Calculated properties

Within PBEsol ΔSCF on r2SCAN+rVV10 geometries, a surface Ru atom (bonded to H, 6 Al and 4 Ru; 0.1 Å above the adsorbate-free surface's top heavy atom) beside intact adsorbed SiH3(NEt2) on bare RuAl(110) (coverage 1.00 per nm²) (remark: its lab check passed, but had no case like this; at best metastable, as a reacted form is lower) is found to have a Ru 3d5/2 chemical shift referenced to the substrate's own Ru 3d5/2 line of -0.02 eV.